{"formula": "AlHf₂O₅RbS", "sg": "Pmmm", "xc": "LDA", "remark": "doubtful: the cell and its end members may not have kept one structure", "mixing enthalpy with respect to P4/mmm RbAlHf₂O₆ and P4/mmm RbAlHf₂S₆ [meV/atom]": 151.2}